{"formula": "VWO₅", "sg": "Amm2, no. 38", "xc": "r2SCAN meta-GGA", "remark": "without LO-TO splitting", "highest zone-center phonon [cm-1]": 829}